DFT results

revPBE run on monoclinic ordered AlP0.5As0.5 (Pm, no. 6) (remark: doubtful: it includes the strain energy of another functional's geometry) finished: formation energy = -0.5 eV per atom
GGA-PBE run on rhombohedral PtIr (R-3m, no. 166) finished: formation energy = 0.1 eV per atom
GGA-PBEsol run on antiperovskite AlSc3N (remark: doubtful: it includes the strain energy of another functional's geometry) finished: formation energy = -1.3 eV per atom
r²SCAN run on NaInW2O8 (P2) (remark: doubtful: it includes the strain energy of another functional's geometry) finished: formation energy = -2.3 eV per atom
GGA-PBE run on tetragonal AgLiF2 (I-42d, no. 122) finished: formation energy = -1.9 eV per atom
PET-OMat-S (machine-learned potential) run on RbCsCuBr4 (I-4m2) finished: formation energy = -1.2 eV per atom
PET-MAD-S 1.6 (machine-learned potential) run on trigonal GaIn7GeSe7 (P3m1, no. 156) (remark: doubtful: it includes the strain energy of another functional's geometry) finished: formation energy = -0.5 eV per atom
PBE+U run on LiSrMn2F11 (I4/mcm) finished: formation energy = -2.9 eV per atom
LDA run on Hf2Si3C3Sn2 (R3m) finished: formation energy = 0.2 eV per atom
PET-OMAD-S (machine-learned potential) run on Cs2AuAlI6 (P4/mmm) finished: formation energy = -1.0 eV per atom
PET-OMAD-S (machine-learned potential) run on tetragonal In4YN5 (I4/m, no. 87) finished: formation energy = -0.3 eV per atom
GGA-PBE run on monoclinic Mn3GeO4 (Cm, no. 8) (remark: doubtful: it includes the strain energy of another functional's geometry) finished: formation energy = -1.3 eV per atom
LDA run on tetragonal PdPt2Ni9 (P4/mmm, no. 123) (remark: doubtful: it includes the strain energy of another functional's geometry) finished: formation energy = 0.0 eV per atom
PBE+D3(BJ) run on WVSe4 (P-6m2) finished: formation energy = -0.6 eV per atom
r2SCAN+D3(BJ) run on NbBr4 (C2/m) finished: formation energy = -1.3 eV per atom
GGA-PBEsol run on tetragonal Mg3Sr2As2O2 (I4/mmm, no. 139) finished: formation energy = -1.7 eV per atom